formula & symmetry & method & result \\
\hline
Ag4O2N2S & Pna2_1 & r2SCAN & electron mass (along b) 0.45 m_e; electron mass (along a) 0.63 m_e; electron mass (along c) 0.67 m_e \\
O'-form P2O5 & - & r²SCAN+rVV10 & electron mass (along b) 0.41 m_e; electron mass (along c) 0.60 m_e; electron mass (along a) 0.80 m_e \\
NaPuCl5 & C2/c & r²SCAN+rVV10 & electron mass (at 5° from c) 15 m_e; electron mass (along b) 34 m_e \\
Rb6CaBr8 & R-3 & r²SCAN+rVV10 & electron mass (in the ab plane) 0.41 m_e; electron mass (along c) 0.38 m_e \\
HgInZrI6 & P312 & r²SCAN+rVV10 & electron mass (in the ab plane) 3.1 m_e; electron mass (along c) 34 m_e \\
K2LiFeH6 & P-3m1 & r2SCAN & electron mass (in the ab plane) 6.2 m_e; electron mass (along c) 6.9 m_e \\
Ag2Zr(PO4)2 & P-3 & r2SCAN & electron mass (in the ab plane) 0.71 m_e; electron mass (along c) 0.60 m_e \\
Na2CaV4O12 & P4/nbm & r2SCAN & electron mass (in the ab plane) 29 m_e \\
Rb2PbF6 & P-3m1 & r2SCAN & electron mass (in the ab plane) 0.97 m_e; electron mass (along c) 1.2 m_e \\
RbKSnCl4 & I4mm & r²SCAN+rVV10 & electron mass (in the ab plane) 0.25 m_e; electron mass (along c) 9.0 m_e \\
RbK3Cd2Pb2 & Pm & r2SCAN & electron mass (along b) 0.27 m_e; electron mass (at 11° from [10−1]) 0.61 m_e; electron mass (at 13° from [101]) 1.8 m_e \\
olivine-type Na2BeF4 & - & r2SCAN & electron mass (along a) 0.64 m_e; electron mass (along b) 0.64 m_e; electron mass (along c) 0.65 m_e \\
Zn4O(AsO4)2 & P21/c & r2SCAN & electron mass (at 12° from the normal to the bc plane) 0.31 m_e; electron mass (across that direction) 0.32 m_e \\
Tl2PdI2Cl4 & C2/m & r²SCAN+rVV10 & electron mass (at 6° from the normal to the bc plane) 0.067 m_e; electron mass (at 6° from c) 2.6 m_e; electron mass (along b) 5.8 m_e \\
Cs2Rb4BiSb & P-6m2 & r²SCAN+rVV10 & electron mass (in the ab plane) 0.20 m_e; electron mass (along c) 0.10 m_e \\
Rh2O3(II) & - & r2SCAN & electron mass (along a) 0.83 m_e; electron mass (along c) 2.0 m_e; electron mass (along b) 2.4 m_e \\